DFT results

* TiSi2 (001) [Cmcm] on InGaZnO4 (11-20): r²SCAN+rVV10 with HSE06 band edges (remark: this method failed a lab check: a barrier's change between two metals on one substrate) electron barrier -0.12 eV, hole barrier 3.10 eV
* CuSe2 (001) on Cu2SnS3 (010): r²SCAN+rVV10 with HSE06 band edges (remark: this method failed a lab check: a barrier's change between two metals on one substrate) electron barrier 0.04 eV, hole barrier 0.56 eV